DFT results

PtCu8 (P-3m1), (0001) surface / r2SCAN meta-GGA / r²SCAN ΔE_ads(H) -0.39 eV / r²SCAN ΔE_ads(S) -1.56 eV / r2SCAN adsorption energy of H relative to that of S 1.17 eV
(100) Ni₈H₇ surface (Fm3̄m) / r2SCAN meta-GGA / r²SCAN ΔE_ads(H) -0.80 eV